First-principles data

formula & symmetry & system & functional & result & expt. \\
\hline
CuHf6N4 & P-3m1 & - & r2SCAN & density 13.08 g/cm³; energy above competing phases 114 meV/atom; cohesive energy 6.93 eV/atom; states at Fermi level 0.39 per eV per atom & - \\
YMgCu4 & F-43m & - & r2SCAN & density 6.62 g/cm³; energy above competing phases -33 meV/atom; cohesive energy 3.79 eV/atom; states at Fermi level 0.39 per eV per atom & - \\
PmBi2 & Pnma & - & r2SCAN & density 9.89 g/cm³; energy above competing phases 66 meV/atom; states at Fermi level 0.68 per eV per atom & - \\
PtCr7N16 & Amm2 & - & r2SCAN & density 6.29 g/cm³; energy above competing phases 418 meV/atom; cohesive energy 4.54 eV/atom; states at Fermi level 0.31 per eV per atom & - \\
TaFe7Co24 & Pm-3m & - & r2SCAN & density 9.18 g/cm³; energy above competing phases 106 meV/atom; cohesive energy 4.82 eV/atom; states at Fermi level 0.57 per eV per atom & - \\
Gd3GaO & Pm-3m & - & r²SCAN+rVV10 & density 8.73 g/cm³; energy above competing phases 35 meV/atom; cohesive energy 5.27 eV/atom; states at Fermi level 0.40 per eV per atom & - \\
Hf6Zn6B & Fd-3m & no spin & r2SCAN & density 11.13 g/cm³; cohesive energy 4.37 eV/atom; states at Fermi level 0.69 per eV per atom & - \\
AlB2-type NbB2 & P6/mmm & - & r2SCAN & density 6.87 g/cm³; cohesive energy 7.03 eV/atom; states at Fermi level 0.33 per eV per atom & density 6.8 g/cm³ (hexagonal, 298 K), cohesive energy 480.3 kcal/mol (derived from formation enthalpy at 298 K) \\
CuPdAsSe2 & P21/c & - & r2SCAN & density 6.08 g/cm³; energy above competing phases 153 meV/atom; cohesive energy 3.35 eV/atom; states at Fermi level 0.07 per eV per atom & - \\
CuHg2BSe4 & I-42m & - & r2SCAN & density 7.25 g/cm³; energy above competing phases 77 meV/atom; cohesive energy 2.80 eV/atom & - \\
Cs6CaTe4 & P63mc & - & r²SCAN+rVV10 & density 4.00 g/cm³; energy above competing phases -9 meV/atom; cohesive energy 2.92 eV/atom & - \\
Ga2AlTe3 & C2/m & - & r2SCAN & density 4.66 g/cm³; energy above competing phases -1 meV/atom; cohesive energy 3.14 eV/atom & - \\
ScAsTe & Pnma & - & r2SCAN & density 5.58 g/cm³; energy above competing phases 71 meV/atom; cohesive energy 4.13 eV/atom; states at Fermi level 0.09 per eV per atom & - \\
bismuth-I & - & - & r2SCAN & density 9.43 g/cm³; energy above competing phases 0 meV/atom; cohesive energy 2.28 eV/atom; states at Fermi level 0.09 per eV per atom & density 9.8 g/cm³ (A7, 293 K), cohesive energy 2.16 eV per atom \\
rock-salt TiC & Fm-3m & - & LDA & density 5.14 g/cm³; energy above competing phases -48 meV/atom; states at Fermi level 0.14 per eV per atom & density 4.93 g/cm³ (face-centred cubic, 298 K) \\
Mg4HgSe5 & R3m & - & r²SCAN+rVV10 & density 4.32 g/cm³; energy above competing phases 31 meV/atom; cohesive energy 3.35 eV/atom & - \\
SrGa2Te2Se2 & Cccm & - & r²SCAN+rVV10 & density 5.08 g/cm³; energy above competing phases 30 meV/atom; cohesive energy 3.66 eV/atom & - \\
RuIrSb4C6O6F26 & P1 & - & r²SCAN+rVV10 & density 3.63 g/cm³; energy above competing phases 111 meV/atom; cohesive energy 4.44 eV/atom & - \\
La5Sb4S & R-3m & - & r²SCAN+rVV10 & density 6.15 g/cm³; energy above competing phases 21 meV/atom; cohesive energy 5.23 eV/atom; states at Fermi level 0.26 per eV per atom & - \\
Ba3Ga2O6 & P21/c & - & r2SCAN & density 5.26 g/cm³; energy above competing phases 29 meV/atom; cohesive energy 5.21 eV/atom & - \\
K2AuZn & R3m & - & rev-vdW-DF2 & density 3.75 g/cm³; energy above competing phases 10 meV/atom; states at Fermi level 0.51 per eV per atom & - \\
Tm4As3Se & I4/mmm & - & r2SCAN & density 8.79 g/cm³; energy above competing phases 1 meV/atom; states at Fermi level 0.19 per eV per atom & - \\
Zr31VN32 & Pm-3m & - & r2SCAN & density 7.20 g/cm³; energy above competing phases 22 meV/atom; cohesive energy 7.14 eV/atom; states at Fermi level 0.27 per eV per atom & - \\
La4AsTe3 & Cmmm & - & r2SCAN & density 6.34 g/cm³; energy above competing phases 3 meV/atom; cohesive energy 5.05 eV/atom; states at Fermi level 0.51 per eV per atom & - \\